Simulation summary

Q: What does r2SCAN+rVV10//rev-vdW-DF2 give for the reaction Ti(NH)I3* → TiNI3* + H* on N/Ti-terminated TiN(100) (remark: the same calculation in rev-vdW-DF2 missed its lab check)?
A: The activation barrier from the adsorbed reactant is 1.58 eV.

Task: estimate the rev-vdW-DF2 result for the reaction Al(CH3)3Cl* → Al(CH3)3* + Cl* on Rh(111) (remark: this method missed its lab check; a pose with a barely broken bond is lower; an earlier saddle may be higher; the saddle is mainly another motion than the bond's breaking; further bonds break past the saddle).
Answer: activation barrier from the adsorbed reactant 0.37 eV

Q: What does r2SCAN+rVV10//rev-vdW-DF2 give for SiH₃I* dissociation to SiH₂I* and H* on C54-phase TiSi₂(131) with mixed Si/Ti termination (indexed with a < b < c) (remark: the same calculation in rev-vdW-DF2 missed its lab check; it probably has a faster way to split)?
A: The activation barrier from the adsorbed reactant is 0.01 eV and the energy of the transition state relative to the gas-phase reactant is -1.77 eV.

Q: What does optB88-vdW//rev-vdW-DF2 give for the reaction HF* → F* + H* on Mo(110) precovered with 11.6 C per nm² (1.12 nm² cell) (remark: the same calculation in rev-vdW-DF2 missed its lab check on clean surfaces' barriers; the surface itself rearranges; the layer rearranges into a lower form than its reference; an adsorbed state may be short-lived; the layer has a lower arrangement that the search missed; counts from the reactant's rearranged layer; the search may have missed a lower arrangement of the layer; may include a further rebuilding of the surface)?
A: The activation barrier from the adsorbed reactant is 0.45 eV.

Task: estimate the RPBE//rev-vdW-DF2 result for CH₂NH_ad → CHNH_ad + H_ad on Al-terminated γ-TiAl (110).
Answer: activation barrier from the adsorbed reactant 0.31 eV and energy of the transition state relative to the gas-phase reactant -0.40 eV

Task: estimate the optB88-vdW//rev-vdW-DF2 result for the reaction CH3CH2C(O)CHCHCHCH* → CH3CH2C(O)CHCHCHC* + H* on Ru(0001) (remark: the same calculation in rev-vdW-DF2 missed its lab check).
Answer: activation barrier from the adsorbed reactant 0.36 eV

Task: estimate the r2SCAN+rVV10//rev-vdW-DF2 result for the elementary step CF₃* + * → CF₂* + F* on Ir(211) (remark: the same calculation in rev-vdW-DF2 missed its lab check).
Answer: activation barrier from the adsorbed reactant 0.07 eV

Q: What does optB88-vdW//rev-vdW-DF2 give for TaCl₃* + NH₃* formation from Ta(NH₃)Cl₃* on the (10-11) plane of ε-TaN with a terminating N layer (remark: the same calculation in rev-vdW-DF2 missed its lab check)?
A: The activation barrier from the adsorbed reactant is 0.92 eV.

Q: What does optB88-vdW//rev-vdW-DF2 give for the elementary step *SiIN(C(CH₃)(NCH(CH₃)₂))(CH(CH₃)₂) → *iPr-amd + *SiI on NiSi(111) (Ni/Si-terminated) (iPr-amd: N,N'-diisopropylacetamidinate) (remark: the same calculation in rev-vdW-DF2 missed its lab check; the surface itself rearranges; the saddle has no imaginary mode on a rigid slab; the saddle is mainly another motion than the bond's breaking)?
A: The activation barrier from the adsorbed reactant is 0.26 eV.

Q: What does optB88-vdW//rev-vdW-DF2 give for the decomposition of chemisorbed or physisorbed CH₃CH₂CH₂C to surface-bound CH₃CH₂CHC and H on Al/Ni-terminated NiAl(110) (remark: the same calculation in rev-vdW-DF2 missed its lab check)?
A: The activation barrier from the adsorbed reactant is 0.82 eV.

Q: What does optB88-vdW//rev-vdW-DF2 give for the reaction C2* → 2 C* on Si-terminated hexagonal MoSi2(10-11) (remark: the same calculation in rev-vdW-DF2 missed its lab check; the surface itself rearranges; a lower path, on which other bonds change too, may exist)?
A: The activation barrier from the adsorbed reactant is 2.16 eV.

Task: estimate the RPBE//rev-vdW-DF2 result for the reaction SiH3OC(CH3)(CHC(CH3)(O))* → acac* + SiH3* on Si-terminated PtSi(011) (axes b < a < c) (acac: acetylacetonate) (remark: a lower, chelated state may have been missed; the saddle is mainly another motion than the bond's breaking).
Answer: activation barrier from the adsorbed reactant 0.93 eV